When Ni4 Pd1 S8(001) (F-43m) (4.7 Å film) is calculated with r2SCAN meta-GGA, the E_vac − E_CBM is 5.40 eV.

We ran HSEsol on the (100) surface of Cs2MoOF5 (I4mm) (9.7 Å film) and found that its E_vac − E_CBM is 2.83 eV.

When a (100) thin film of Cs1 H1 Se1 (about 10 Å thick (on the ordered crystal's own axes), with Rb for the outermost Cs) is calculated with r2SCAN meta-GGA, the E_vac − E_CBM is 1.36 eV.

We ran r2SCAN meta-GGA on Ag1 Cl6 Cr1 Tl2(010) (C2/m) (6.9 Å film) and found that its E_vac − E_CBM is 5.09 eV.

When the (101) surface of α-CuAlBr4 (P-42c) (15.0 Å film) is calculated with GAM, the E_vac − E_CBM is 3.22 eV.

We ran r2SCAN+D3(BJ)-ATM on the (010) surface of Sr2GeO4 (Fddd) (5.2 Å film) and found that its E_vac − E_CBM is 2.34 eV.

When a freestanding sheet of In8 S3 Se3 Te2 is calculated with HSE06 hybrid DFT (remark: doubtful), the E_vac − E_CBM is 4.02 eV.

We ran HSE06 hybrid DFT on Be1 Ge1 Sb2(110) (I-42d) (8.2 Å film) and found that its E_vac − E_CBM is 4.50 eV.

When Bi1 In1 Te1(010) (Pnma) (6.7 Å film) is calculated with DFT (PBEsol), the E_vac − E_CBM is 4.05 eV.

When Hg3 Mg1 S3 Se1(11-20) (R3m) (8.3 Å film) is calculated with HSE06 hybrid DFT, the E_vac − E_CBM is 4.32 eV.

We ran HSE06 hybrid DFT on Fr1 In1 O2(110) (I-42d) (15.7 Å film) and found that its E_vac − E_CBM is 2.47 eV.

We ran SCAN on the (010) surface of AgZnGaTe3 (Cm) (10.8 Å film) and found that its E_vac − E_CBM is 3.85 eV.

When a freestanding sheet of Bi1 Sb1 Se2 Te1 (P21/m) (2 layers) is calculated with LAK, the E_vac − E_CBM is 4.57 eV.

We ran DFT (PBEsol) on Au2 Cs1 P1(010) (Cmcm) (14.4 Å film) and found that its E_vac − E_CBM is 2.44 eV.

We ran DFT (PBEsol) on Cl1 Fr2 H1(10-10) (R-3m) (8.2 Å film) and found that its E_vac − E_CBM is 1.21 eV.

We ran HISS on a freestanding sheet of nickel(IV) oxide and found that its E_vac − E_CBM is 6.66 eV.

When O6 Sn1 Ta2(110) (C2/m) (7.1 Å film) is calculated with DFT (PBEsol), the E_vac − E_CBM is 3.05 eV.

When a freestanding sheet of Hf1 Pt1 Se2 Te2 is calculated with DFT-LDA (remark: doubtful), the E_vac − E_CBM is 4.91 eV.

When F6 Ga1 Nb1(001) (Fm-3m) (4.5 Å film) is calculated with HSE06 hybrid DFT, the E_vac − E_CBM is 3.78 eV.

We ran DFT-LDA on Hg4 Mg1 Se1 Te4(010) (Imm2) (4.6 Å film) and found that its E_vac − E_CBM is 4.06 eV.

When Ag2 Ge1 Te3(010) (Cmc21) (3.8 Å film) is calculated with r2SCAN+D3(BJ)-ATM, the E_vac − E_CBM is 3.93 eV.

We ran rVV10 on a freestanding sheet of H3 Hg1 P1 (P21/m) (2 layers) and found that its E_vac − E_CBM is 3.36 eV.

When the (100) surface of Cs2IrCl4Br2 (I4/mmm) (11.1 Å film) is calculated with HSE06 hybrid DFT (remark: doubtful: the cells may be in different spin or electronic states, so their differences needn't come from the stated change), the E_vac − E_CBM is 6.12 eV.

When a (110) thin film of magnesium metagermanate (about 8 Å thick) is calculated with HSE06 hybrid DFT, the E_vac − E_CBM is 3.72 eV.

We ran DFT (PBEsol) on the (110) surface of SrMg2Bi2 (C2/m) (9.0 Å film) and found that its E_vac − E_CBM is 3.67 eV.

When S2 Sn1 Sr1(010) (Cm) (11.7 Å film) is calculated with r2SCAN meta-GGA, the E_vac − E_CBM is 2.19 eV.

We ran r2SCAN meta-GGA on Pt1 Sc6 Se5(010) (C2/m) (11.5 Å film) and found that its E_vac − E_CBM is 2.95 eV.

When the neutral selenium vacancy (V_Se) (6-fold site) in a sheet of Al2 Mg2 S2 Se3 (36-atom cell) is calculated with r2SCAN meta-GGA, the E_vac − E_CBM is 2.95 eV.

We ran DFT-LDA on cadmium(II) selenide(001) (P42/mnm) (4.3 Å film) and found that its E_vac − E_CBM is 3.63 eV. In experiments on CdSe (wurtzite, P63mc), the electron affinity is 4.95 eV (300 K).

When wurtzite-stannite copper cadmium germanium selenide(110) (10.4 Å film) is calculated with DFT-LDA, the E_vac − E_CBM is 4.24 eV.

We ran HSE06 hybrid DFT on the (100) surface of AgZn2BO4 (I-42m) (4.7 Å film) and found that its E_vac − E_CBM is 4.62 eV.

We ran r2SCAN meta-GGA on yttrium orthotantalate(110) (I41md) (7.3 Å film) and found that its E_vac − E_CBM is 3.25 eV.